Calculated properties

crystal	symmetry	system	method	remark	result
beta-Ga2O3	C2/m	C on O's site next to N on O's site, charge 0, spin 1/2, on the O site with 3 Ga at a mean 1.87 Å and the O site with 3 Ga at a mean 1.87 Å, about Cs symmetry, nucleus: Ga with 5 O at 1.94 to 2.10 Å and 1 N at 2.06 Å, 2.94 Å from the atom with the most spin	hybrid DFT (HSE06)	this charge is never the stable one	quadrupole coupling eQVzz/h of ⁶⁹Ga 14.0 MHz; field-gradient asymmetry η 0.50; net spin on the atom (in its Voronoi cell) 0.000 electrons; net s spin on the atom (in its PAW sphere) -0.001 electrons; net p spin on the atom (in its PAW sphere) -0.001 electrons; net d spin on the atom (in its PAW sphere) 0.001 electrons
the reaction Ti(CH3CH(CH3)O)3* → Ti(CH3CH(CH3)O)2* + CH3CH(CH3)O* on Al-terminated γ-TiAl(110)	-	-	RPBE//rev-vdW-DF2	this method puts whole depositions too far uphill; may include the slab's own magnetism	reaction energy (each species adsorbed separately) 0.47 eV
cubic BAs	F-43m	Mg on B's site, charge -1, no free-carrier scattering, 1e20 defects/cm³	r2SCAN + T-matrix and Boltzmann transport	this method missed its lab check on dopants that give free carriers	lattice thermal conductivity at 300 K (free paths limited by boundaries to 20 nm) 17.0 W/(m K); lattice thermal conductivity at 300 K (free paths limited by boundaries to 100 nm) 41.0 W/(m K); lattice thermal conductivity at 300 K (free paths limited by boundaries to 1000 nm) 73.8 W/(m K)
AuTl2	I4/mcm	structure optimized with r2SCAN	DFT (PBEsol)	-	ballistic conductance per area (across the (001) plane) 0.408 ×10¹⁵ S/m²; ballistic conductance per area (across the (100) plane) 0.465 ×10¹⁵ S/m²; ballistic conductance per area (across the (110) plane) 0.469 ×10¹⁵ S/m²; ballistic conductance per area (across the (101) plane) 0.421 ×10¹⁵ S/m²; ballistic conductance per area (across the (111) plane) 0.434 ×10¹⁵ S/m²
vacuum-separated Hf0.5Zr0.5O2 (-111) slab containing 5 cation layers and constructed from the monoclinic structure (space group P21/c)	-	2 H2O adsorbed on each side of the slab per 44 Å² cell, alternating Hf and Zr cation planes	r2SCAN+rVV10	not checked against measurements; sensitive to the arrangement of H	mean cation Bader charge in cation layer 1 (counted from the face with the higher vacuum level) 2.66 e; mean cation Bader charge in cation layer 2 (counted from the face with the higher vacuum level) 2.67 e; mean cation Bader charge in cation layer 3 (counted from the face with the higher vacuum level) 2.67 e; mean cation Bader charge in cation layer 4 (counted from the face with the higher vacuum level) 2.67 e; mean cation Bader charge in cation layer 5 (counted from the face with the higher vacuum level) 2.66 e
Al3Zr	Pm-3m	vacancy on the zirconium sublattice	DFT (r2SCAN)	this method missed its lab check on diffusion in compounds	migration barrier 3.62 eV; activation energy of diffusion, formation plus migration (stoichiometric crystal at 300 °C) 4.29 eV
SiH2CH3* → CH3* + SiH2* step on the ScSi(010) slab with Sc and Si in its terminating layer (bulk axis order c < a < b)	-	-	harmonic transition-state theory on rev-vdW-DF2	this method missed its lab check on barriers; the program warned about an electronic state	log10 of the forward rate constant in s⁻¹ (200 °C) 5.4; log10 of the forward rate constant in s⁻¹ (300 °C) 6.5; log10 of the forward rate constant in s⁻¹ (400 °C) 7.3; log10 of the backward rate constant in s⁻¹ (300 °C, per site at unit coverages) 5.9
baddeleyite (O2Zr)	-	vacancy–tantalum defect pair (V(Zr)–Ta(Zr)), lowest-energy structure on the migration pathway	DFT (PBEsol)	a rival form or path lies close; not checked against measurements	relaxation volume (charge -3, Fermi level at the valence band top) 6.0 Å³; relaxation volume (charge -3, Fermi level at the conduction band bottom) 3.2 Å³
B2 AlSc	Pm-3m	monocrystalline, zero surface specularity, mean over crystallographic orientations	RPBE + a Boltzmann size-effect model	not checked against measurements; its bulk resistivity comes from a calculation that missed its lab check	square-wire resistivity at 295 K (5 nm wide) 55.0 μΩ cm; square-wire resistivity at 295 K (10 nm wide) 35.6 μΩ cm; square-wire resistivity at 295 K (20 nm wide) 25.8 μΩ cm; square-wire resistivity at 295 K (50 nm wide) 20.1 μΩ cm
a-InGaZnO (In:Ga:Zn = 3:1:2)	-	In atom (bonded to 6 O; to 5 O without the defect; 2.59 Å from the defect) at interstitial H (charge -1; as a hydroxyl; nearest metals In at 2.6 Å, In at 2.6 Å, Ga at 2.7 Å, Zn at 2.8 Å and In at 3.1 Å)	HSE06 on r2SCAN geometries	such values missed their lab check, which had only other elements; a learned potential made the glass; it may ionize in a larger cell; metals trap two of the electrons, and in HSE06 such forms are almost never as stable as charge +1	quadrupole coupling C_Q of ¹¹⁵In 135 MHz
near-interfacial V_O defect with one H atom added, a-HfO2 on a-InGaZnO4	-	0.0 Å from interface 1 on the amorphous HfO2 side	hybrid DFT (HSE06)	one site in one model; the passivant doesn't stay bonded at the defect; its depth differs with its charge	net spin moment (charge state +3) 0.00 μB; length of the H atom's shortest bond, to O (charge state +3) 0.994 Å; intrinsic atomic orbital (IAO) charge of the H atom (charge state +3) 0.36 e
reaction Rh(acac)(CO)2* → Rh(acac)(CO)* + CO* on Rh(111) precovered with 10.2 Si per nm²	-	1.57 nm² cell, acac: acetylacetonate	optB88-vdW//rev-vdW-DF2	the same calculation in rev-vdW-DF2 missed its lab check on clean surfaces' barriers	activation barrier from the adsorbed reactant 0.80 eV; energy of the transition state relative to the gas-phase reactant -2.23 eV
interstitial H in a stack of orthorhombic Hf0.5Zr0.5O2 between W(001) electrodes with 6.0 more O per nm²	-	defect density = 7.5×10¹³ cm⁻², located in the electrode's outer plane at interface 1	LAK	one site in one model; only its sign was checked against measurements	shift of the electron barrier (positive if the effective work function rises) 0.01 eV
clean Mo(110) surface	-	O atom (in C5MoO5; bonded to C, and to 3 Mo of the surface) of the adsorbed product of the step Mo(CO)6 → Mo(CO)5* + CO*, coverage 0.89 × 10¹⁴ cm⁻²	r2SCAN ΔSCF on r2SCAN+rVV10 geometries	its lab check passed, but had no case like this; the product may have lower forms	core-level O 1s binding energy (from the Fermi level, calibrated to one measured line) 531.76 eV
the gas-phase dissociative ionization e⁻ + WF5(NHMe) → WF4(NHMe) + F⁺ + 2 e⁻	-	-	B2GP-PLYP-D3(BJ)//ωB97X-D3(BJ)	not checked against measurements	thermochemical threshold energy at 0 K 21.83 eV
an isolated pair of neutral O and Se atoms	-	lowest electronic state found, relative to the separate atoms	scalar-relativistic MP2	not checked against measurements	interaction energy (0.15 Å apart) 9131.3 eV; interaction energy (0.2 Å apart) 5239.9 eV; interaction energy (0.25 Å apart) 3358.7 eV; interaction energy (0.3 Å apart) 2248.5 eV; interaction energy (0.35 Å apart) 1526.1 eV; interaction energy (0.4 Å apart) 1064.7 eV